Simulation summary

At the r²SCAN+rVV10 level, NiPtO4 [P-3m1, No. 164] (uniaxial strain ∥ [0001]: -3%) shows a hole effective mass (harmonic mean over directions) of 2.344 m_0, a ΔE vs. the undeformed cell of 1.476 meV/atom and a uniaxial stress (+ tensile, − compressive) of -1.559 GPa.
According to HSE06, CdCoC4N4Se4 [I-4] has a hole effective mass (harmonic mean over directions) of 2.253 m_0 and a maximum local spin moment of 2.514 Bohr magnetons.
According to LAK, Al7N2P5 [I-4m2, No. 119] has a hole effective mass (harmonic mean over directions) of 0.437 m_0.
At the LMBJ level, BeSe (beryllium selenide) [P-3m1, No. 164] shows a hole effective mass (harmonic mean over directions) of 0.552 m_0.
According to r²SCAN, Ca2Ti2SnO8 [C2/m, No. 12] has a hole effective mass (harmonic mean over directions) of 2.514 m_0.
According to HISS, C6H4F8N2O6 [P-1, No. 2] (ε_biax = +0.8% in the (100) plane) (remark: doubtful) has a hole effective mass (harmonic mean over directions) of 6.858 m_0.
According to PBEsol, K3Ag2AuAs2 [C2/m] (+2.4% biaxial strain in the (001) plane) has a hole effective mass (harmonic mean over directions) of 0.522 m_0, a ΔE vs. the undeformed cell of 4.005 meV/atom and an average of the two in-plane principal stresses (tension taken as positive) of 0.963 GPa.
According to r²SCAN, LaY4ScO9 [Cm, No. 8] (remark: doubtful) has a hole effective mass (harmonic mean over directions) of 3.947 m_0.
According to mBEEF, ScZrTaO6 [P42nm] (+2.25% shear strain between [001] and [110]) has a hole effective mass (harmonic mean over directions) of 2.150 m_0.
At the r²SCAN level, BaMg2Si2O7 [C2/c, No. 15] (uniaxial strain ∥ [100]: -2%) (remark: doubtful) shows a hole effective mass (harmonic mean over directions) of 5.516 m_0.
According to r²SCAN, Pb3Sn2Se2Te3 [C2/m, No. 12] has a hole effective mass (harmonic mean over directions) of 0.091 m_0, a VRH shear modulus G of 28.30 GPa, an E_Hill of 70.44 GPa, a Poisson's ratio νH in the Hill approximation of 0.245 and a polycrystalline longitudinal sound velocity of 3.375 km/s.
According to PBEsol, Mg2ScNbO6 [Fm-3m, No. 225] (remark: doubtful) has a hole effective mass (harmonic mean over directions) of 1.552 m_0.